DFT results

Compound  Case  Method  Remark  Result
complex formed by HfI₄ and SiH₃N(CH₃)₂ in the gas phase before they exchange ligands to produce Hf(N(CH₃)₂)I3 and SiH₃I  singlet state  ωB97X-D3(BJ)  -  S − ΣS(free reactants) at 298 K, 1 bar -182.1 J/(mol K); Hirshfeld fragment charge (first reactant) -0.13 e
clean TiN(100)  reaction SiMe3Cl → SiC3H9* + Cl* (SiMe3Cl = chlorotrimethylsilane), lateral cell area: 1.16 nm²  rev-vdW-DF2//r2SCAN+rVV10  r2SCAN+rVV10 missed its lab check on barriers; its electronic state is in doubt  activation barrier relative to the adsorbed state 1.02 eV; ΔE‡ relative to the separated reactants 0.45 eV